First-principles data

crystal, system, theory, remark, "log10 of the reaction probability per collision from the gas (300 °C, if the layer doesn't block it)"
reaction Ru(acac)2(CO)2* → Ru(acac)2(CO)* + CO* on Ru(10-15) precovered with 1.2 acac per nm², "1.69 nm² cell, acac: acetylacetonate", harmonic transition-state theory on r2SCAN+rVV10//rev-vdW-DF2, "the same calculation in rev-vdW-DF2 missed its lab check on clean surfaces' barriers; any barrier to entering the layer is left out; may be too fast, as any rise to the separated fragments isn't counted", 0.0
HCOOH* → COOH* + H* on Mo(321) already carrying 5.4 × 10¹⁴ I adatoms/cm², supercell area of 1.11 nm², harmonic transition-state theory on r2SCAN+rVV10//rev-vdW-DF2, "the same calculation in rev-vdW-DF2 missed its lab check on clean surfaces' barriers; the layer rearranges into a higher form than its reference, and a lower one may exist; any barrier to entering the layer is left out; no saddle, as the path falls straight to the products", -0.3
reaction Rh(acac)(cod)* → Rh(cyclo[CH2CH2CHCHCH2CHCHCH])(acac)* + H* on Rh(211) precovered with 7.3 CO per nm², "1.78 nm² cell, acac: acetylacetonate, cod: 1,5-cyclooctadiene", harmonic transition-state theory on RPBE//rev-vdW-DF2, "any barrier to entering the layer is left out; may be too fast, as any rise to the separated fragments isn't counted", -44.4